We ran r2SCAN on rhombohedral Rh3In3Sn (space group R-3m, rhombohedral) and found that its formation enthalpy is -0.4 eV per atom.
We ran r²SCAN+rVV10 on monoclinic CeSeBr (space group P21/c, monoclinic) and found that its formation enthalpy is -2.2 eV per atom.
When FrKH4 (space group P1) is calculated with r2SCAN, the formation enthalpy is -0.1 eV per atom.
When tetragonal HfPd7 (space group I4/mmm, tetragonal) is calculated with r2SCAN, the formation enthalpy is -0.5 eV per atom.
When monoclinic CH5ClN6 (space group P21/c, monoclinic) is calculated with r²SCAN+rVV10, the formation enthalpy is -0.1 eV per atom.
We ran r²SCAN+rVV10 on orthorhombic CsPr2Ag3Te5 (space group Cmcm, orthorhombic) and found that its formation enthalpy is -1.1 eV per atom.
When tetragonal LaYRh2B2N2 (space group P4mm, tetragonal) is calculated with r2SCAN, the formation enthalpy is -1.2 eV per atom.
We ran r2SCAN on Sr7In3O2 (space group Cmmm) and found that its formation enthalpy is -1.3 eV per atom.
When tetragonal K2SrV4O12 (space group P4/nbm, tetragonal) is calculated with r2SCAN, the formation enthalpy is -2.7 eV per atom.
When orthorhombic CaSn2O5 (space group Cmcm, orthorhombic) is calculated with r2SCAN, the formation enthalpy is -2.2 eV per atom.
We ran r²SCAN+rVV10 on cubic Cs2NaYbBr6 (space group Fm-3m, cubic) and found that its formation enthalpy is -2.0 eV per atom.
When monoclinic Ag2HgCl2F2 (space group C2/m, monoclinic) is calculated with r2SCAN, the formation enthalpy is -1.0 eV per atom.
When NaSrRu2O8 (space group I-4) is calculated with r2SCAN, the formation enthalpy is -1.5 eV per atom.
When tetragonal BaLa3Ag4 (space group P4/mmm, tetragonal) is calculated with r2SCAN, the formation enthalpy is -0.2 eV per atom.
When monoclinic RaBOF3 (space group P21/c, monoclinic) is calculated with r2SCAN, the formation enthalpy is -3.5 eV per atom.
We ran r2SCAN on orthorhombic ScZr2Pt (space group Immm, orthorhombic) and found that its formation enthalpy is -0.6 eV per atom.